DFT results

HSE06 run on Cu2InAlS4 (I-42m, no. 121), (100)-oriented surface, 13.5 Å film finished: electron affinity = 3.7 eV